First-principles data

At the r²SCAN+rVV10 level, Rb2TaTe3 (P-1) shows a hole effective mass at 10° from the a axis of 2.8 m_e, a hole effective mass at 10° from the normal to the ac plane of 7.2 m_e and an effective mass of holes at 11° to the ab-plane normal of 9.1 m_e.
According to r²SCAN, CeCuGeH (P-3m1, No. 164) has a mean atoms-in-molecules (AIM) charge on Ce of 1.60 e, a mean atoms-in-molecules (AIM) charge on Cu of -0.29 e, a mean atoms-in-molecules (AIM) charge on Ge of -0.83 e and a mean atoms-in-molecules (AIM) charge on H of -0.48 e.
According to r²SCAN, MgZr5Al3 (P63/mcm) has an intraband plasma frequency of 3.07 eV, an rms Fermi velocity ⟨v_F²⟩^(1/2) of 3.04 ×10⁵ m/s, a ρ·λ of 16.8 ×10⁻¹⁶ Ω m², a minimum plasma energy ħω_p of 2.14 eV, a largest principal plasma frequency of 4.36 eV and a figure of merit ρλ along the optimal transport axis of 8.55 ×10⁻¹⁶ Ω m².
According to r²SCAN, AuRh2Zr2 (P4/mbm, No. 127) has an unscreened Drude ħω_p of 3.69 eV, a smallest eigenvalue of the unscreened plasma frequency tensor of 3.59 eV, a lowest bulk plasmon energy of 12.05 eV, a solar absorptance of an opaque sample of 43 %, a visible transmittance T_vis at a film thickness of 10 nm of 27 % and a hyperbolic spectral bandwidth Δ(ħω) of 0.00 eV.
At the r²SCAN with spin–orbit coupling level, P2S8Ti3 (P-3m1, No. 164) shows a m_orb(Ti) for M ∥ c of -0.008 μB and a μ_orb of Ti (spins ∥ a) of -0.010 μB.
At the r²SCAN level, BaGaIrO6 (P312, No. 149) shows a stiffness matrix element C11 of 172 GPa, a stiffness matrix element C12 of 93.4 GPa, a stiffness matrix element C13 of 46.4 GPa, a stiffness matrix element C33 of 94.5 GPa, a stiffness matrix element C44 of 28.7 GPa and a stiffness matrix element C15 of -18.4 GPa.
According to r²SCAN, Au6ScSi2 (P4/mmm, No. 123) has a formation enthalpy of -0.25 eV/atom.
At the r²SCAN level, AgCs2O4Pt (Amm2, No. 38) shows a formation energy relative to the convex hull of 73 meV atom⁻¹, an atomization energy per atom of 3.52 eV/atom, a crystal density of 5.38 g/cm3 and a formation energy with SOC of -0.873 eV/atom.